When a neutral tellurium-site vacancy (site 2 of 3) in monoclinic Sb<sub>3</sub>AsTe<sub>3</sub> (C2/m, monoclinic) (42 atoms per supercell) is calculated with LDA, the N(E) within ~0.4 eV of E<sub>F</sub> is 0.266 states/eV per atom.

When a neutral lithium interstitial in tetragonal Ta<sub>2</sub>EuO<sub>6</sub> (P4/mmm, tetragonal) (36-atom supercell, elemental reference states) is calculated with HSE06 (remark: doubtful: it includes the strain energy of another functional's geometry), the ΔE<sub>f</sub> is -0.5 eV.

We ran HSE06 on tetragonal Al<sub>4</sub>GaN<sub>5</sub> (I-4, tetragonal) and found that its lattice parameter along the a axis is 6.941 angstrom, its lattice parameter c is 4.391 angstrom, its volumetric mass density is 3.889 g/cc, its average nearest-neighbour interatomic distance is 1.894 angstrom and its separation of the closest pair of atoms is 1.887 angstrom.

We ran HSE06 on monoclinic Au<sub>2</sub>Sc<sub>2</sub>Ba<sub>2</sub>TeSe<sub>5</sub> (Pm, monoclinic) and found that its average distance from Te to its 3 nearest neighbors is 2.911 angstrom and its average distance from Se to its 3 nearest neighbors is 2.723 angstrom.

When the (100) surface plane of tetragonal LaNaRb<sub>2</sub>F<sub>6</sub> (I4/m, tetragonal) (9.5-Å-thick slab) is calculated with HISS, the ionisation energy is 8.6 eV.

When a (10-10) film of MgSc2SnO6 (about 9 Å thick (on the ordered crystal's own axes), with Ga for the outermost Sc) is calculated with HSE06, the electron affinity is 4.6 eV.

We ran HSE06 on orthorhombic AlPd<sub>2</sub>Pt (Fmmm, orthorhombic) and found that its N(E) within ~0.4 eV of E<sub>F</sub> is 0.402 states/eV per atom.

We ran r²SCAN+rVV10 on orthorhombic K<sub>5</sub>H<sub>4</sub>F (Immm, orthorhombic) and found that its electron effective mass m* is 0.66 m_e.

When the (001) surface of Ti2Fe3Pt4 (C2/m) (7.7 Å film) is calculated with r²SCAN (remark: doubtful), the E<sub>vac</sub> − E<sub>F</sub> is 4.2 eV.

We ran LDA on iridium at the silicon position in gamma-Mg<sub>2</sub>SiO<sub>4</sub> (substituted fraction x = 1/4) and found that its net spin magnetic moment per cell is 1 μ_B and its largest single-site spin moment (m<sub>max</sub>) is 0.605 μ_B.

We ran PBEsol on gallium at the zinc position in monoclinic ZnIrSrO<sub>5</sub> (C2/c, monoclinic) (substituted fraction x = 1/4) (remark: doubtful) and found that its substitutional energy is -2.1 eV.

When the (110) surface plane of orthorhombic Zn<sub>3</sub>Ca<sub>2</sub>Ge (Pmc2<sub>1</sub>, orthorhombic) (11.4-Å-thick slab) is calculated with PET-OMAD-S (machine-learned potential), the surface energy σ is 1.1 J/m².

We ran r²SCAN on a neutral S vacancy (site 7 of 8) in SnNb2MoS8 (P3m1) (36-atom cell, from the pure elements) (remark: doubtful: it includes the strain energy of another functional's geometry) and found that its ΔE<sub>f</sub> is 3.0 eV.

We ran r²SCAN on AgCu2AsS4 (Fmm2) and found that its lattice parameter along the a axis is 7.819 angstrom, its unit cell dimension b is 7.820 angstrom, its lattice parameter c is 10.16 angstrom, its volumetric mass density is 4.684 g/cc, its average nearest-neighbour interatomic distance is 2.284 angstrom and its average distance from S to its 4 nearest neighbors is 2.337 angstrom.

We ran PBEsol on a neutral sulfur-site vacancy in rhombohedral ZrHfCS (R3m, rhombohedral) (28 atoms per supercell) and found that its N(E) within ~0.4 eV of E<sub>F</sub> is 0.237 states/eV per atom.

When cubic Zn<sub>3</sub>Mo (Pm-3m, cubic) is calculated with HSE06 (remark: doubtful: it includes the strain energy of another functional's geometry), the formation energy is 0.0 eV atom⁻¹.

When the (010) surface plane of monoclinic InPt<sub>2</sub>Y (P2<sub>1</sub>/m, monoclinic) (10.9-Å-thick slab) is calculated with SOGGA (remark: doubtful: it includes the strain energy of another functional's geometry), the surface energy σ is 1.6 J/m².

When the (110) surface of Sc2HfGa (P4/mmm) (4.5 Å film) is calculated with r²SCAN, the N(E) within ~0.2 eV of E<sub>F</sub> is 0.905 states/eV per atom.

When a neutral Ba vacancy (8-fold site) in Ba3PtAs4 (Immm) (40-atom cell, from the pure elements) is calculated with PET-OMAD-S (machine-learned potential), the ΔE<sub>f</sub> is 3.4 eV.

We ran r²SCAN+D3(BJ) on monoclinic WMo<sub>3</sub>Se<sub>4</sub>S<sub>4</sub> (Cm, monoclinic) and found that its average distance from S to its 3 nearest neighbors is 2.400 angstrom and its average distance from Se to its 3 nearest neighbors is 2.527 angstrom.

When cubic Ni<sub>3</sub>MnSe<sub>4</sub> (P-43m, cubic) is calculated with optB86b-vdW (remark: doubtful: the average over energy may be far from the value at the Fermi level itself, and can even change the other way), the N(E) within ~0.4 eV of E<sub>F</sub> is 0.651 states/eV per atom.

When nitrogen at the oxygen position in tetragonal AlZn<sub>2</sub>AgO<sub>4</sub> (I-42m, tetragonal) (substituted fraction x = 1/20) is calculated with PBEsol, the substitutional energy is 4.0 eV.

We ran r²SCAN on a neutral magnesium-site vacancy (next to 3 Ga, 3 In and 8 Mg) in trigonal GaIn<sub>2</sub>Mg<sub>7</sub> (P3m1, trigonal) (40 atoms per supercell) and found that its N(E) within ~0.4 eV of E<sub>F</sub> is 0.330 states/eV per atom.

We ran PBEsol on the (001) surface plane of cubic InCaF<sub>6</sub> (Fm-3m, cubic) (12.9-Å-thick slab) and found that its surface energy σ is 0.3 J/m².